First-principles data

formula & space group & functional & result \\
\hline
Y$_2$MgPd$_2$ & #127 & DFT-r2SCAN & bulk resistivity times mean free path, ρ$_{0λ}$ 15.6 10⁻¹⁶ Ω m²; product of bulk resistivity and mean free path along the most favourable axis 14.8 10⁻¹⁶ Ω m²; ρλ figure of merit along the least favorable axis 17.4 10⁻¹⁶ Ω m²; transport spin polarization (negative if minority spins dominate) 0.00 % \\
Lu$_2$C & #166 & DFT-r2SCAN & bulk resistivity times mean free path, ρ$_{0λ}$ 27.3 10⁻¹⁶ Ω m²; product of bulk resistivity and mean free path along the most favourable axis 20.2 10⁻¹⁶ Ω m²; ρλ figure of merit along the least favorable axis 93.6 10⁻¹⁶ Ω m²; transport spin polarization (negative if minority spins dominate) -24 % \\
Sb$_4$AsSe$_7$ & #164 & DFT-r2SCAN & bulk resistivity times mean free path, ρ$_{0λ}$ 43.8 10⁻¹⁶ Ω m²; product of bulk resistivity and mean free path along the most favourable axis 35.6 10⁻¹⁶ Ω m²; ρλ figure of merit along the least favorable axis 81.2 10⁻¹⁶ Ω m²; transport spin polarization (negative if minority spins dominate) 0.00 % \\
Fe$_6$Ga$_2$Al & #12 & DFT-r2SCAN & bulk resistivity times mean free path, ρ$_{0λ}$ 13.5 10⁻¹⁶ Ω m²; product of bulk resistivity and mean free path along the most favourable axis 11.4 10⁻¹⁶ Ω m²; ρλ figure of merit along the least favorable axis 19.0 10⁻¹⁶ Ω m²; transport spin polarization (negative if minority spins dominate) 75 % \\
Sr$_4$LaTe$_5$ & #139 & r2SCAN+rVV10 & bulk resistivity times mean free path, ρ$_{0λ}$ 64.4 10⁻¹⁶ Ω m²; product of bulk resistivity and mean free path along the most favourable axis 45.3 10⁻¹⁶ Ω m²; ρλ figure of merit along the least favorable axis 409.3 10⁻¹⁶ Ω m²; transport spin polarization (negative if minority spins dominate) 0.00 % \\
Rb$_2$LaNb$_2$O$_7$ & #63 & DFT-r2SCAN & bulk resistivity times mean free path, ρ$_{0λ}$ 49.3 10⁻¹⁶ Ω m²; product of bulk resistivity and mean free path along the most favourable axis 32.1 10⁻¹⁶ Ω m²; transport spin polarization (negative if minority spins dominate) 0.00 % \\
Ti$_3$MoAl$_2$ & #164 & DFT-r2SCAN & bulk resistivity times mean free path, ρ$_{0λ}$ 43.2 10⁻¹⁶ Ω m²; product of bulk resistivity and mean free path along the most favourable axis 42.7 10⁻¹⁶ Ω m²; ρλ figure of merit along the least favorable axis 44.3 10⁻¹⁶ Ω m²; transport spin polarization (negative if minority spins dominate) 0.00 % \\
Sr$_9$Bi$_3$N$_2$ & #164 & r2SCAN+rVV10 & bulk resistivity times mean free path, ρ$_{0λ}$ 57.2 10⁻¹⁶ Ω m²; product of bulk resistivity and mean free path along the most favourable axis 54.0 10⁻¹⁶ Ω m²; ρλ figure of merit along the least favorable axis 64.8 10⁻¹⁶ Ω m²; transport spin polarization (negative if minority spins dominate) 0.00 % \\
ScTeSe & #63 & r2SCAN+rVV10 & bulk resistivity times mean free path, ρ$_{0λ}$ 34.6 10⁻¹⁶ Ω m²; product of bulk resistivity and mean free path along the most favourable axis 13.8 10⁻¹⁶ Ω m²; ρλ figure of merit along the least favorable axis 150.5 10⁻¹⁶ Ω m²; transport spin polarization (negative if minority spins dominate) 0.00 % \\
YAgIn2 & I4/mmm & DFT-r2SCAN & bulk resistivity times mean free path, ρ$_{0λ}$ 18.8 10⁻¹⁶ Ω m²; product of bulk resistivity and mean free path along the most favourable axis 15.8 10⁻¹⁶ Ω m²; ρλ figure of merit along the least favorable axis 30.8 10⁻¹⁶ Ω m²; transport spin polarization (negative if minority spins dominate) 0.00 % \\
Fe3GaGe2 & P6/mmm & DFT-r2SCAN & bulk resistivity times mean free path, ρ$_{0λ}$ 30.1 10⁻¹⁶ Ω m²; product of bulk resistivity and mean free path along the most favourable axis 27.2 10⁻¹⁶ Ω m²; ρλ figure of merit along the least favorable axis 31.8 10⁻¹⁶ Ω m²; transport spin polarization (negative if minority spins dominate) 0.00 % \\
Ti$_3$B$_4$ & #71 & DFT-r2SCAN & bulk resistivity times mean free path, ρ$_{0λ}$ 14.2 10⁻¹⁶ Ω m²; product of bulk resistivity and mean free path along the most favourable axis 8.6 10⁻¹⁶ Ω m²; ρλ figure of merit along the least favorable axis 21.4 10⁻¹⁶ Ω m²; transport spin polarization (negative if minority spins dominate) 0.00 % \\
PdPtTe$_3$ & #166 & DFT-r2SCAN & bulk resistivity times mean free path, ρ$_{0λ}$ 23.8 10⁻¹⁶ Ω m²; product of bulk resistivity and mean free path along the most favourable axis 18.9 10⁻¹⁶ Ω m²; ρλ figure of merit along the least favorable axis 48.9 10⁻¹⁶ Ω m²; transport spin polarization (negative if minority spins dominate) 0.00 % \\
Mo$_2$S$_3$ & #11 & DFT-r2SCAN & bulk resistivity times mean free path, ρ$_{0λ}$ 26.6 10⁻¹⁶ Ω m²; product of bulk resistivity and mean free path along the most favourable axis 10.4 10⁻¹⁶ Ω m²; ρλ figure of merit along the least favorable axis 154.5 10⁻¹⁶ Ω m²; transport spin polarization (negative if minority spins dominate) 5 % \\
TaZnAl & #38 & DFT-r2SCAN & bulk resistivity times mean free path, ρ$_{0λ}$ 32.2 10⁻¹⁶ Ω m²; product of bulk resistivity and mean free path along the most favourable axis 26.5 10⁻¹⁶ Ω m²; ρλ figure of merit along the least favorable axis 37.1 10⁻¹⁶ Ω m²; transport spin polarization (negative if minority spins dominate) 0.00 % \\
Sr$_4$Nb$_5$O$_{15}$ & #12 & DFT-r2SCAN & bulk resistivity times mean free path, ρ$_{0λ}$ 21.7 10⁻¹⁶ Ω m²; product of bulk resistivity and mean free path along the most favourable axis 20.8 10⁻¹⁶ Ω m²; ρλ figure of merit along the least favorable axis 22.7 10⁻¹⁶ Ω m²; transport spin polarization (negative if minority spins dominate) 0.00 % \\
Ca$_3$Pt$_4$Zn$_7$ & #12 & DFT-r2SCAN & bulk resistivity times mean free path, ρ$_{0λ}$ 18.3 10⁻¹⁶ Ω m²; product of bulk resistivity and mean free path along the most favourable axis 12.3 10⁻¹⁶ Ω m²; ρλ figure of merit along the least favorable axis 28.1 10⁻¹⁶ Ω m²; transport spin polarization (negative if minority spins dominate) 0.00 % \\
TaGa$_2$ & #62 & DFT-r2SCAN & bulk resistivity times mean free path, ρ$_{0λ}$ 23.3 10⁻¹⁶ Ω m²; product of bulk resistivity and mean free path along the most favourable axis 21.5 10⁻¹⁶ Ω m²; ρλ figure of merit along the least favorable axis 27.9 10⁻¹⁶ Ω m²; transport spin polarization (negative if minority spins dominate) 0.00 % \\
triple perovskite LiBa$_3$Os$_2$O$_9$ & - & DFT-r2SCAN & bulk resistivity times mean free path, ρ$_{0λ}$ 131.9 10⁻¹⁶ Ω m²; product of bulk resistivity and mean free path along the most favourable axis 82.3 10⁻¹⁶ Ω m²; ρλ figure of merit along the least favorable axis 188.9 10⁻¹⁶ Ω m²; transport spin polarization (negative if minority spins dominate) 100 % \\
ZnTi$_4$N$_3$ & #194 & DFT-r2SCAN & bulk resistivity times mean free path, ρ$_{0λ}$ 14.8 10⁻¹⁶ Ω m²; product of bulk resistivity and mean free path along the most favourable axis 13.0 10⁻¹⁶ Ω m²; ρλ figure of merit along the least favorable axis 20.9 10⁻¹⁶ Ω m²; transport spin polarization (negative if minority spins dominate) 0.00 % \\
YMg$_2$In$_3$ & #71 & DFT-r2SCAN & bulk resistivity times mean free path, ρ$_{0λ}$ 24.8 10⁻¹⁶ Ω m²; product of bulk resistivity and mean free path along the most favourable axis 22.6 10⁻¹⁶ Ω m²; ρλ figure of merit along the least favorable axis 28.8 10⁻¹⁶ Ω m²; transport spin polarization (negative if minority spins dominate) 8 % \\
Sc$_5$SbSe$_4$ & #71 & DFT-r2SCAN & bulk resistivity times mean free path, ρ$_{0λ}$ 13.6 10⁻¹⁶ Ω m²; product of bulk resistivity and mean free path along the most favourable axis 11.2 10⁻¹⁶ Ω m²; ρλ figure of merit along the least favorable axis 17.4 10⁻¹⁶ Ω m²; transport spin polarization (negative if minority spins dominate) 0.00 % \\
La$_4$TaN$_5$ & #79 & DFT-r2SCAN & bulk resistivity times mean free path, ρ$_{0λ}$ 21.6 10⁻¹⁶ Ω m²; product of bulk resistivity and mean free path along the most favourable axis 16.1 10⁻¹⁶ Ω m²; ρλ figure of merit along the least favorable axis 26.1 10⁻¹⁶ Ω m²; transport spin polarization (negative if minority spins dominate) 0.00 % \\
CuAl2-type FeSn$_2$ & - & DFT-r2SCAN & bulk resistivity times mean free path, ρ$_{0λ}$ 37.5 10⁻¹⁶ Ω m²; product of bulk resistivity and mean free path along the most favourable axis 35.7 10⁻¹⁶ Ω m²; ρλ figure of merit along the least favorable axis 41.5 10⁻¹⁶ Ω m²; transport spin polarization (negative if minority spins dominate) 0.00 % \\
Ba6Bi3O2 & I4/mmm & r2SCAN+rVV10 & bulk resistivity times mean free path, ρ$_{0λ}$ 55.6 10⁻¹⁶ Ω m²; product of bulk resistivity and mean free path along the most favourable axis 37.5 10⁻¹⁶ Ω m²; transport spin polarization (negative if minority spins dominate) 0.00 % \\
ScCoGa$_5$ & #123 & DFT-r2SCAN & bulk resistivity times mean free path, ρ$_{0λ}$ 15.7 10⁻¹⁶ Ω m²; product of bulk resistivity and mean free path along the most favourable axis 13.4 10⁻¹⁶ Ω m²; ρλ figure of merit along the least favorable axis 24.1 10⁻¹⁶ Ω m²; transport spin polarization (negative if minority spins dominate) 0.00 % \\
Sr$_2$Zn$_2$Al & #71 & DFT-r2SCAN & bulk resistivity times mean free path, ρ$_{0λ}$ 16.9 10⁻¹⁶ Ω m²; product of bulk resistivity and mean free path along the most favourable axis 10.6 10⁻¹⁶ Ω m²; ρλ figure of merit along the least favorable axis 33.0 10⁻¹⁶ Ω m²; transport spin polarization (negative if minority spins dominate) 0.00 % \\
LaPdSn & P-62m & DFT-r2SCAN & bulk resistivity times mean free path, ρ$_{0λ}$ 46.0 10⁻¹⁶ Ω m²; product of bulk resistivity and mean free path along the most favourable axis 25.8 10⁻¹⁶ Ω m²; ρλ figure of merit along the least favorable axis 75.4 10⁻¹⁶ Ω m²; transport spin polarization (negative if minority spins dominate) 0.00 % \\
InSb2Te4 & R-3m & DFT-r2SCAN & bulk resistivity times mean free path, ρ$_{0λ}$ 34.5 10⁻¹⁶ Ω m²; product of bulk resistivity and mean free path along the most favourable axis 30.6 10⁻¹⁶ Ω m²; ρλ figure of merit along the least favorable axis 46.4 10⁻¹⁶ Ω m²; transport spin polarization (negative if minority spins dominate) 0.00 % \\
Mn$_3$Ni$_5$ & #65 & DFT-r2SCAN & bulk resistivity times mean free path, ρ$_{0λ}$ 13.6 10⁻¹⁶ Ω m²; product of bulk resistivity and mean free path along the most favourable axis 11.1 10⁻¹⁶ Ω m²; ρλ figure of merit along the least favorable axis 17.7 10⁻¹⁶ Ω m²; transport spin polarization (negative if minority spins dominate) 28 % \\
Zr2ZnAs & P4/nmm & DFT-r2SCAN & bulk resistivity times mean free path, ρ$_{0λ}$ 15.8 10⁻¹⁶ Ω m²; product of bulk resistivity and mean free path along the most favourable axis 12.4 10⁻¹⁶ Ω m²; ρλ figure of merit along the least favorable axis 36.2 10⁻¹⁶ Ω m²; transport spin polarization (negative if minority spins dominate) 5 % \\
TaAu3 & P4/mmm & DFT-r2SCAN & bulk resistivity times mean free path, ρ$_{0λ}$ 9.1 10⁻¹⁶ Ω m²; product of bulk resistivity and mean free path along the most favourable axis 7.7 10⁻¹⁶ Ω m²; ρλ figure of merit along the least favorable axis 14.0 10⁻¹⁶ Ω m²; transport spin polarization (negative if minority spins dominate) 0.00 % \\